DFT results

Calculations on Bi on a lattice site next to a Si interstitial in Si-I (net charge +1 e) with r2SCAN meta-GGA (remark: such values missed their lab check; one k-point can split like atoms by about 0.3 eV; the frozen core may make Si's shifts 10 to 20% too large) yield an initial-state Si 2p binding-energy shift from the perfect crystal (one atom 4.4 Å from the defect's centre) of 0.20 eV.

Calculations on C substituting for O next to C substituting for O in quartz (SiO2) [P3_221, trigonal] (net charge 0 e) with r2SCAN meta-GGA (remark: such values missed their lab check; the frozen core may make Si's shifts 10 to 20% too large) yield an initial-state Si 2p binding-energy shift from the perfect crystal (mean over 2 atoms 1.9 Å from the defect's centre) of -0.26 eV, an initial-state Si 2p binding-energy shift from the perfect crystal (one atom 2.6 Å from the defect's centre) of -0.46 eV, an initial-state Si 2p binding-energy shift from the perfect crystal (one atom 3.1 Å from the defect's centre) of -0.05 eV, an initial-state Si 2p binding-energy shift from the perfect crystal (one atom 4.7 Å from the defect's centre) of 0.18 eV and an initial-state Si 2p binding-energy shift from the perfect crystal (one atom 5.9 Å from the defect's centre) of 0.17 eV.

Calculations on Hg on Si's site in beta-Si3N4 [P63/m] (charge -2) with r2SCAN meta-GGA (remark: such values missed their lab check; the frozen core may make Si's shifts 10 to 20% too large) yield an initial-state Si 2p binding-energy shift from the perfect crystal (mean over 2 atoms 3.0 Å from the defect's centre, the lower in value of 2 sorts there) of -1.46 eV, an initial-state Si 2p binding-energy shift from the perfect crystal (mean over 2 atoms 3.0 Å from the defect's centre, the higher in value of 2 sorts there) of -1.35 eV, an initial-state Si 2p binding-energy shift from the perfect crystal (one atom 3.1 Å from the defect's centre) of -1.40 eV and an initial-state Si 2p binding-energy shift from the perfect crystal (mean over 3 atoms 3.2 Å from the defect's centre) of -1.46 eV.

Calculations on C on Si's site next to O on C's site in 4H-SiC [P63mc] (4H polytype, charge +2, on the Si site with 4 C at 1.88 to 1.89 Å and the C site with 4 Si at 1.88 to 1.90 Å) with r2SCAN meta-GGA (remark: such values missed their lab check; the frozen core may make Si's shifts 10 to 20% too large) yield an initial-state Si 2p binding-energy shift from the perfect crystal (mean over 3 atoms 2.5 Å from the defect's centre) of 1.57 eV and an initial-state Si 2p binding-energy shift from the perfect crystal (mean over 3 atoms 3.9 Å from the defect's centre) of 0.87 eV.